Formula; Case; Method; Remark; Result
(2×1)-reconstructed Si(100) surface with one H per dimer atom, to which 0.8 HF per nm² are then added; recoil ejection of F from the surface, kick along the outward normal to the F atom, which has 1 F-Si bond to the surface and is outermost, 1.18 nm² cell at 0 K, one trajectory after a recoil of 7.33 eV; r2SCAN molecular dynamics; -; "force pulling the F back (at 6.47 fs) 3.70 eV/Å; force pulling the F back (at 13.98 fs) 3.20 eV/Å; force pulling the F back (at 22.8 fs) 2.31 eV/Å; force pulling the F back (at 33.3 fs) 1.27 eV/Å; force pulling the F back (at 45.3 fs) 0.71 eV/Å; force pulling the F back (at 60.3 fs) 0.31 eV/Å"
rearranged form of amorphous SiO2 with F; recoil ejection of F from the surface, kick along the outward normal to the F atom, which has 1 F-Si bond to the surface and is outermost, 1.45 nm² cell at 0 K, one trajectory after a recoil of 8.741 eV; r2SCAN molecular dynamics; a learned potential made the glass; "force pulling the F back (at 5.93 fs) 4.86 eV/Å; force pulling the F back (at 12.92 fs) 4.23 eV/Å; force pulling the F back (at 21.68 fs) 2.85 eV/Å; force pulling the F back (at 32.79 fs) 1.42 eV/Å; force pulling the F back (at 46.16 fs) 0.66 eV/Å; force pulling the F back (at 61.28 fs) 0.33 eV/Å"
initially clean Cu(111) with 4.6 F atoms added per nm²; recoil ejection of F from the surface, kick along the outward normal to the F atom, which has 3 F-Cu bonds to the surface and is outermost, 0.66 nm² cell at 0 K, one trajectory after a recoil of 4.279 eV; r2SCAN molecular dynamics; the fragment may still share charge with the slab where its flight was stopped; "force pulling the F back (at 8.35 fs) 2.21 eV/Å; force pulling the F back (at 18.13 fs) 2.04 eV/Å; force pulling the F back (at 28.1 fs) 1.44 eV/Å; force pulling the F back (at 42.79 fs) 0.59 eV/Å"
surface obtained by adding 11.2 F atoms per nm² to the bare (100) face of TiN; recoil ejection of F from the surface, kick along the outward normal to the F atom, which has 1 F-Ti bond to the surface and is outermost, 0.71 nm² cell at 0 K, one trajectory after a recoil of 6.43 eV; r2SCAN molecular dynamics; -; "force pulling the F back (at 7.01 fs) 4.13 eV/Å; force pulling the F back (at 15.71 fs) 2.95 eV/Å; force pulling the F back (at 25.03 fs) 2.03 eV/Å; force pulling the F back (at 39.22 fs) 0.77 eV/Å; force pulling the F back (at 55.82 fs) 0.25 eV/Å"